Simulation summary

According to TPSS, the (110) surface of KAuC2 in P4/mmm (6.0 Å film) has a computed Eg^dir of 2.530 eV.
According to SevenNet-0 (machine-learned potential), Ru substituting for Cu in CuAlTe2 in I-42d (1 in 8) has a substitution energy E_sub of 1.29 eV.
According to HSE, the (001) surface of LaIr4B4 in P42/n (4.0 Å film) has an average DOS within approximately ±0.2 eV of the Fermi level of 0.301 states/eV per atom.
According to r2SCAN+SOC, the (010) surface of La2In in Pnma (11.1 Å film) has an electron work function of 3.08 eV.
According to GGA-PBEsol, the (110) Ni₃PtFe₃Mn surface in P4mm (5.5 Å thick layer) has an electron work function of 4.80 eV.
According to HSE, Cr substituting for Mn in Sr2MnS2F2 in P-4m2 (1 in 4) has a computed energy gap between occupied and unoccupied states of 2.028 eV, a net spin magnetic moment per cell of 1 μ_B and a largest on-site spin moment of 4.381 μ_B.
At the GGA-PBEsol level, the (001) surface of Mg3Rh2Zn4 in C2/m (7.7 Å film) shows an electron work function of 3.21 eV.
According to GGA-PBEsol, substitutional Pb on the W site (PbW) (site 2 of 2) in W₂Nb₂Ti₃N₇ in P3m1 (25% Pb-doped) has an average DOS within approximately ±0.4 eV of the Fermi level of 0.395 states/eV per atom.
According to r²SCAN, Rb2TeBr2Cl2I2 in C2/m has a shear sound speed (polycrystalline) of 1.130 km/s and a θD from elastic constants of 112.1 K.
At the r²SCAN level, substitutional Zn on the Mg site (ZnMg) in ZrHf₂Mg in P4mm (1 of 9 replaced) (remark: doubtful: the reference from which the result counts may be unsound) shows an atomic volume change ΔΩ/Ω0 of -1.689 %.
At the BEEF-vdW level, a neutral Cu-on-Se antisite (3-fold site) in Pt4CuSe8 in R-3m (26-atom cell) shows an average DOS within approximately ±0.4 eV of the Fermi level of 0.370 states/eV per atom.
At the GGA-PBEsol level, substitutional Ti on the vanadium site (Ti_V) in Rh₆WV in P6̄m2 (1 of 6 replaced) shows an average DOS within approximately ±0.4 eV of the Fermi level of 0.675 states/eV per atom.
According to r²SCAN, Al₄Pd₂Mn in C2/m has a magnetic moment of 0.51 Bohr magnetons per atom.
At the r²SCAN level, a (110) surface slab of Al₂Ru₃W (≈8-Å-thick layer, film plane {110} in the underlying cubic frame, outermost Al exchanged for Ni) shows an electron work function of 4.97 eV.
At the GGA-PBEsol level, the (101̄1) Mn₂Te₃ surface in P6₃/mcm (8.1 Å thick layer) shows a surface energy of 0.49 J m⁻².
At the mBJ level, Cs4Ca4AsPSb2 in I4mm (remark: doubtful) shows an average electron effective mass of 0.84 mₑ.